Within HSE06 (relaxed in HSE06), nitrogen incorporated in place of oxygen in the amorphous InGaZnO4 network (at an O site originally bonded to Ga at 1.85 Å, Ga at 1.86 Å, Zn at 2.11 Å) (remark: a learned potential made the glass; not checked against measurements, and a related check on crystals missed; one site in one model) is found to have an incorporation energy of ½N2 into the O vacancy (initial charge 0, final charge -1, Fermi energy at the CBM, negative if exothermic) of 0.25 eV and an incorporation energy of ½N2 into the O vacancy (initial charge +2, final charge -1, Fermi energy at the CBM, negative if exothermic) of 0.00 eV.